DFT results

At the PBEsol ΔSCF on r2SCAN+rVV10 geometries level, an N atom (bonded to 2 C and Hf; one of 3 alike) of intact adsorbed Hf(NEt2)4 on amorphous SiO2 with 4.1 F per nm² (coverage 0.69 per nm²) (remark: its lab check passed, but had no case like this; one small patch, and a learned potential made the glass; the surface is metastable, as it has a lower form) shows a BE(N 1s) relative to E_vac of the surface prior to adsorption (single-line experimental calibration) of 403.35 eV.

According to r2SCAN+rVV10, the reaction N-H* + Sb(OEt)3 → N-Sb(OEt)2* + EtOH (first ligand exchange) on β-Si3N4(0001) surface with 6.0 NH2/nm² and 6.0 NH/nm² (1.50 nm² cell) has a transition-state interatomic distance of the H–O bond made in the reaction of 1.24 angstrom, a transition-state interatomic distance of the Sb–N bond made in the reaction of 2.12 angstrom, a transition-state interatomic distance of the N–H bond broken in the reaction of 1.28 angstrom, a transition-state interatomic distance of the Sb–O bond broken in the reaction of 2.43 angstrom and a lower bound on the imaginary frequency of the transition state of 1065 cm⁻¹.

According to r2SCAN ΔSCF, an O atom (neighbours Ga at 1.90 Å (which has 5 O), Zn at 2.05 Å (4 O), Zn at 2.06 Å (4 O), In at 2.16 Å (7 O)) in amorphous multicomponent oxide with In, Ga and Zn cations in a mole ratio of 4:1:1 (defect-free, quenched sample 6) (remark: not checked against measurements; a learned potential made the glass) has an EB(O 1s) − ⟨EB(O 1s, defect-free film)⟩ of -0.04 eV.

According to HSE06 hybrid DFT, an Y_Zr-H_i pair in baddeleyite (ZrO2) (charge -1, spin 1/2, about C1 symmetry, nucleus: Zr with 7 O at 2.03 to 2.29 Å, 3.32 Å from the atom with the most spin) (remark: hardly checked against measurements for such a metal; this charge is never the stable one; the orbital term is left out, and may be large; the isotropic part lacks core polarization) has an anisotropic component (A∥ − A_iso)/2 of the ⁹¹Zr hyperfine tensor of -1.39 MHz.